crystal; symmetry; method; K0 [GPa]
CdIn4P4S; R3m, #160; PET-OMAD-S (machine-learned potential); 62
HfTa3P4; Pm-3m; PBEsol; 186
CsRbCaH4; I4mm; PBEsol+D3(BJ); 20
GaInAsSb; Pmm2, #25; PBEsol; 53